Simulation summary

r2SCAN run on YPdAsO in P4/nmm finished: absorption of a small sphere in water (400 to 700 nm) = 8.5 μm²/μm³, absorption of a small sphere in water (700 to 1350 nm) = 19 μm²/μm³
r2SCAN run on C3 Nb4 S1 in P6_3/mmc finished: absorption of a small sphere in water (400 to 700 nm) = 16 μm²/μm³, absorption of a small sphere in water (700 to 1350 nm) = 3.5 μm²/μm³
r2SCAN run on Ge4 La2 Pd3 Ru1 in P-4m2 finished: absorption of a small sphere in water (400 to 700 nm) = 21 μm²/μm³, absorption of a small sphere in water (700 to 1350 nm) = 5.9 μm²/μm³
r2SCAN run on Au4 Mg2 Sr1 Y1 in R-3m finished: absorption of a small sphere in water (400 to 700 nm) = 35 μm²/μm³, absorption of a small sphere in water (700 to 1350 nm) = 5.0 μm²/μm³
r2SCAN run on Ba1 In2 Pt3 in P6/mmm finished: absorption of a small sphere in water (400 to 700 nm) = 29 μm²/μm³, absorption of a small sphere in water (700 to 1350 nm) = 3.8 μm²/μm³
r2SCAN+rVV10 run on Bi6 Ca1 Sc5 in C2/m finished: absorption of a small sphere in water (400 to 700 nm) = 13 μm²/μm³, absorption of a small sphere in water (700 to 1350 nm) = 5.4 μm²/μm³
r2SCAN run on Ba3 Hg2 Rh2 in C2/m finished: absorption of a small sphere in water (400 to 700 nm) = 21 μm²/μm³, absorption of a small sphere in water (700 to 1350 nm) = 7.9 μm²/μm³
r2SCAN run on Ag1 As3 Pt4 Sr2 in P-4m2 finished: absorption of a small sphere in water (400 to 700 nm) = 19 μm²/μm³, absorption of a small sphere in water (700 to 1350 nm) = 8.7 μm²/μm³
r2SCAN run on Cu4Au3Al2 in P-1 finished: absorption of a small sphere in water (400 to 700 nm) = 22 μm²/μm³, absorption of a small sphere in water (700 to 1350 nm) = 2.6 μm²/μm³
r2SCAN run on Ag3 In8 La3 in Immm finished: absorption of a small sphere in water (400 to 700 nm) = 13 μm²/μm³, absorption of a small sphere in water (700 to 1350 nm) = 3.6 μm²/μm³
r2SCAN run on Al4 Au3 La2 Si1 in P-4m2 finished: absorption of a small sphere in water (400 to 700 nm) = 16 μm²/μm³, absorption of a small sphere in water (700 to 1350 nm) = 6.6 μm²/μm³
r2SCAN+rVV10 run on Hf1 Nb1 S4 in P2/m finished: absorption of a small sphere in water (400 to 700 nm) = 16 μm²/μm³, absorption of a small sphere in water (700 to 1350 nm) = 7.5 μm²/μm³
r2SCAN run on As3 Ni4 Sn1 Sr2 in P-4m2 finished: absorption of a small sphere in water (400 to 700 nm) = 25 μm²/μm³, absorption of a small sphere in water (700 to 1350 nm) = 8.3 μm²/μm³
r2SCAN run on Al3 Zn1 Zr3 in C2/m finished: absorption of a small sphere in water (400 to 700 nm) = 14 μm²/μm³, absorption of a small sphere in water (700 to 1350 nm) = 6.3 μm²/μm³
r2SCAN run on Ba2 O6 Rh1 Y1 in Fm-3m finished: absorption of a small sphere in water (400 to 700 nm) = 9.5 μm²/μm³, absorption of a small sphere in water (700 to 1350 nm) = 2.8 μm²/μm³
r2SCAN run on Nb1 Rh3 Ta2 in Pmma finished: absorption of a small sphere in water (400 to 700 nm) = 11 μm²/μm³, absorption of a small sphere in water (700 to 1350 nm) = 4.2 μm²/μm³
r2SCAN run on ScIrSi in P-62m finished: absorption of a small sphere in water (400 to 700 nm) = 16 μm²/μm³, absorption of a small sphere in water (700 to 1350 nm) = 4.2 μm²/μm³
r2SCAN run on Sn4 Sr3 Zn2 in C2/m finished: absorption of a small sphere in water (400 to 700 nm) = 13 μm²/μm³, absorption of a small sphere in water (700 to 1350 nm) = 4.5 μm²/μm³
r2SCAN run on Fe3 Si1 V2 in P6_3/mmc finished: absorption of a small sphere in water (400 to 700 nm) = 10 μm²/μm³, absorption of a small sphere in water (700 to 1350 nm) = 4.0 μm²/μm³
r2SCAN run on ScCoRuSi in F-43m finished: absorption of a small sphere in water (400 to 700 nm) = 11 μm²/μm³, absorption of a small sphere in water (700 to 1350 nm) = 3.4 μm²/μm³
r2SCAN run on Al2 Cu3 Ni1 Zr2 in P3m1 finished: absorption of a small sphere in water (400 to 700 nm) = 12 μm²/μm³, absorption of a small sphere in water (700 to 1350 nm) = 6.0 μm²/μm³
r2SCAN+rVV10 run on As1 Sb1 Sr1 in Cmm2 finished: absorption of a small sphere in water (400 to 700 nm) = 20 μm²/μm³, absorption of a small sphere in water (700 to 1350 nm) = 3.3 μm²/μm³
r2SCAN run on Hf3Mo2Ga3 in P63/mcm finished: absorption of a small sphere in water (400 to 700 nm) = 13 μm²/μm³, absorption of a small sphere in water (700 to 1350 nm) = 3.8 μm²/μm³
r2SCAN run on ZrCuSiAs in P4/nmm finished: absorption of a small sphere in water (400 to 700 nm) = 12 μm²/μm³, absorption of a small sphere in water (700 to 1350 nm) = 5.0 μm²/μm³
r2SCAN run on Ba2 Ga7 Ir1 in P-4m2 finished: absorption of a small sphere in water (400 to 700 nm) = 16 μm²/μm³, absorption of a small sphere in water (700 to 1350 nm) = 4.7 μm²/μm³
r2SCAN run on Ga2 Sc3 in I4/mcm finished: absorption of a small sphere in water (400 to 700 nm) = 18 μm²/μm³, absorption of a small sphere in water (700 to 1350 nm) = 4.6 μm²/μm³
r2SCAN run on Cr4GaC2As in P-6m2 finished: absorption of a small sphere in water (400 to 700 nm) = 12 μm²/μm³, absorption of a small sphere in water (700 to 1350 nm) = 3.7 μm²/μm³
r2SCAN run on Al1 Ge1 Mg1 in Pnma finished: absorption of a small sphere in water (400 to 700 nm) = 7.9 μm²/μm³, absorption of a small sphere in water (700 to 1350 nm) = 4.1 μm²/μm³
r2SCAN run on Zr4Ru3Pd in Pmmm finished: absorption of a small sphere in water (400 to 700 nm) = 13 μm²/μm³, absorption of a small sphere in water (700 to 1350 nm) = 5.6 μm²/μm³
r2SCAN+rVV10 run on BaSrAu in P3m1 finished: absorption of a small sphere in water (400 to 700 nm) = 67 μm²/μm³, absorption of a small sphere in water (700 to 1350 nm) = 6.5 μm²/μm³
r2SCAN run on Au4 Ba3 Pd4 in I-43m finished: absorption of a small sphere in water (400 to 700 nm) = 21 μm²/μm³, absorption of a small sphere in water (700 to 1350 nm) = 4.0 μm²/μm³
r2SCAN run on Be1 Cu4 Hf1 in R3m finished: absorption of a small sphere in water (400 to 700 nm) = 14 μm²/μm³, absorption of a small sphere in water (700 to 1350 nm) = 2.0 μm²/μm³